DFT results

| Formula | Symmetry | System | Theory | Remark | Result |
|---|---|---|---|---|---|
| hexagonal NbPtCu | P-6m2 | (11-20) surface, 10.8 Å film | DFT-r2SCAN | - | mean distance to the nearest neighbour 2.582 Å; distance between the film's outermost nuclei 9.060 Å; shortest distance between two atoms 2.480 Å |
| monoclinic Pb₄SnS₃Se₂ | Cm | (010) surface, 8.4 Å film | r2SCAN+rVV10 | - | calculated smallest direct gap 1.510 eV |
| monoclinic PdAu₂Sn₄ | C2/m | - | BEEF-vdW | - | density of states within about 0.2 eV of the Fermi level 0.347 states/eV per atom |
| orthorhombic NiGe | Pnma | (001) surface, 5.7 Å film | DFT-PBEsol | - | work function 4.38 eV |
| tetragonal Nb₄Co₄Ga₂SbAs | I-4 | - | DFT-HSE06 | - | density 8.432 g/cm³; mean distance to the nearest neighbour 2.441 Å; lattice constant a 5.706 Å; lattice constant c 11.41 Å; mean distance from Sb to its 4 nearest neighbours 2.489 Å; mean distance from As to its 4 nearest neighbours 2.411 Å |
| Ti5WRu6 | Immm | (001) surface, 19.4 Å film | GAM | - | calculated band gap 0.00 eV |
| Nb₃Pd | - | (010) slab, about 9 Å thick ({110} on the underlying cubic axes), with Zr for the outermost Nb | rev-vdW-DF2 | - | density of states within about 0.2 eV of the Fermi level 1.250 states/eV per atom |
| orthorhombic Ta₅Pt | Cmmm | (010) surface, 20.2 Å film | MACE-MPA-0 (machine-learned potential) | - | surface energy 2.75 J/m² |
| Pt8Ag | P-31m | (0001) surface, 13.6 Å film | rVV10 | doubtful: it includes the strain energy of another functional's geometry | surface energy 1.53 J/m² |
| Cu2ZnSiSe2Te2 | C2 | In substituting for Zn, 25% In | PBEsol+U | doubtful | net spin moment of the cell 0.004 μB; largest spin moment on one atom 0.000 μB |
| tetragonal La₂Fe₂GeSi | P4mm | - | HISS+SOC | - | density of states within about 0.4 eV of the Fermi level 0.621 states/eV per atom |
| CaMg5As4 | P-3m1 | (11-20) surface, 4.3 Å film | DFT-r2SCAN | - | calculated band gap 1.58 eV |
| tetragonal SrCuCrAs₂ | I-4m2 | - | DFT-r2SCAN | - | volume 20.5 Å³ per atom |
| trigonal Sc₃GaCN | P-3m1 | zinc atom occupying a gallium lattice site (ZnGa), 1 in 6 | SevenNet-l3i5 (machine-learned potential) | - | substitution energy 0.31 eV |
| monoclinic La₆RhP₂S₃ | C2/m | - | HISS | - | density of states within about 0.4 eV of the Fermi level 0.388 states/eV per atom |
| trigonal PdAuCuSn₂ | P3m1 | (11-20) surface, 4.4 Å film | DFT-r2SCAN | - | mean distance to the nearest neighbour 2.661 Å; distance between the film's outermost nuclei 2.959 Å; shortest distance between two atoms 2.639 Å |